ZrRhAl5 [P4/mmm]
functional: sX-LDA
density of states within about 0.4 eV of the Fermi level: 0.278 states/eV per atom

TaSc$_{10}$Ge$_5$ [No. 38], long dopant–dopant distance
functional: HSE06
density of states within about 0.4 eV of the Fermi level: 0.529 states/eV per atom

Zr$_2$HfC$_3$ [No. 139], substitutional P impurity at the C site (P$_\text{C}$) (next to 4 Hf and 2 Zr), 1 in every 15 substituted
functional: r2SCAN
density of states within about 0.4 eV of the Fermi level: 0.146 states/eV per atom

BaIrRhO6 [P312], neutral F interstitial, 27-atom cell
functional: r2SCAN
density of states within about 0.4 eV of the Fermi level: 0.515 states/eV per atom

TiCu$_2$Te$_3$, substitutional I impurity at the Te site (I$_\text{Te}$) (next to 3 Cu and 2 Ti) in a sheet, I doping level: 8.33%
functional: r²SCAN+SOC
density of states within about 0.4 eV of the Fermi level: 0.446 states/eV per atom

ScGe [No. 11]
functional: SOGGA
density of states within about 0.4 eV of the Fermi level: 0.501 states/eV per atom

Co$_4$Rh$_2$Ir [No. 12]
functional: r2SCAN
density of states within about 0.4 eV of the Fermi level: 0.996 states/eV per atom
spin polarisation near the Fermi level: -50.48 %
largest spin moment on one atom: 2.052 μB

InPdHf [No. 157], substitutional Pb impurity at the In site (Pb$_\text{In}$), 1 in every 9 substituted
functional: r2SCAN
density of states within about 0.4 eV of the Fermi level: 0.451 states/eV per atom